Simulation summary

Within PBE0-D3(BJ)//ωB97X-D3(BJ), gaseous ZrEt (name: ethylzirconium) (remark: not checked against measurements) is found to have an anion vertical detachment energy of 0.73 eV. Within RPBE//r2SCAN+rVV10, the reaction GeH4(g) → GeH3* + H* (dissociative adsorption) at two neighbouring rebonded atoms at a step's foot (bare Si and bare Si) on clean vicinal Si(001)-2×1 with rebonded SB steps (surface supercell of 4.73 nm²) (remark: not checked against measurements; a structure isn't fully relaxed; its electronic state is in doubt; the steps were kept buckled, though a level form with spins is lower in some methods) is found to have a reaction energy (from the separated reactants to the product) of -1.91 eV. A surface O atom (bonded to Si, and to Hf of the adsorbate; 0.4 Å below the adsorbate-free surface's top heavy atom) beside the adsorbed product of the step O-Hf(OiPr)3* + H2O → O-Hf(OH)(OiPr)2* + iPrOH (earlier: Hf(OiPr)4 monomer binds at O-H and loses OiPr as iPrOH) on α-cristobalite SiO2(101) with 4.9 single silanols per nm² (coverage 0.61 per nm²) was studied in r2SCAN+rVV10 (remark: the product may have lower forms), where its bond length O-Si equals 1.60 Å and its bond length O-Hf (to the adsorbate) equals 1.94 Å. the reaction MoCp2* + O* → Mo(Cp)* + cyclo[CH(O)CHCHCHCH]* on Mo(111) was studied in r2SCAN+rVV10//rev-vdW-DF2 (remark: the same calculation in rev-vdW-DF2 missed its lab check; only an estimate, as no saddle converged), where its activation barrier from the separately adsorbed reactants equals 2.26 eV.